DFT results

At the DFT (PBEsol) level, Os4Si3Ge (space group R3) shows a compression modulus of 223 GPa.
At the DFT (PBEsol) level, La2Sc3In2N7 (space group R3m) (remark: without LO-TO splitting) shows a highest-frequency Γ mode without LO–TO splitting of 566 cm-1.
According to PET-OMat-S (machine-learned potential), Cu2HfSe3 (space group C2/m) has a compression modulus of 47 GPa.
According to rVV10, Sn3STe3Se2 (space group P1) has a heat of formation of -0.21 eV per atom.
At the WC level, K3Au2I (space group P4/mmm) shows a heat of formation of -0.60 eV per atom.
According to r2SCAN+D3(BJ), Li2H4O2BrI (space group Pmm2) has a static relative permittivity of 11.7.
At the WC level, Al5P4Sb (space group I-4) (remark: doubtful: it includes the strain energy of another functional's geometry) shows a heat of formation of -0.48 eV per atom.
At the PET-OMAD-S (machine-learned potential) level, NaAlSi (space group P4/nmm) shows a heat of formation of -0.09 eV per atom.
According to r2SCAN+SOC, ZrMoC2 (space group R3m) has a computed electronic band gap of 0.00 eV.
According to DFT-LDA, Pd2NiSn (space group Fm-3m) (lattice fixed to that of Pd2AgSn) has a magnetic moment per atom of 0.00 Bohr magnetons per atom.
According to PBEsol+D3(BJ), Ge3Si2C (space group I-4m2) (-1% (001) biaxial strain) has an average DOS within approximately ±0.2 eV of the Fermi level of 0.051 states/eV per atom.
At the PET-OMat-S (machine-learned potential) level, LaGe2TaO8 (space group I-4m2) shows an elastic tensor component C44 of 50.83 GPa, a Voigt-Reuss-Hill Poisson ratio ν_VRH of 0.337, a longitudinal wave velocity of the polycrystalline aggregate of 6.304 km/s, a polycrystalline transverse sound velocity of 3.125 km/s and an elastic Debye temperature θD of 444.3 K.
At the r2SCAN+rVV10 level, MgMnC2O6 (space group R-3) shows a largest on-site spin moment of 4.469 μ_B.
According to r2SCAN meta-GGA, MgScCu2 (space group P4/mmm) has a heat of formation of -0.17 eV per atom.
At the DFT (PBEsol) level, Cs4ZnP2 (space group R-3m) (-1.6% (0001) biaxial strain) shows a minimum optical phonon frequency ω_min at the Γ point (imaginary modes negative) of 35.26 cm-1, an average high-frequency dielectric constant of 5.380 and a n_avg (long-wavelength limit, mean over directions) of 2.319.
At the DFT (PBEsol) level, Y3SnC (space group Pm-3m) (remark: without LO-TO splitting) shows a highest-frequency Γ mode without LO–TO splitting of 427 cm-1.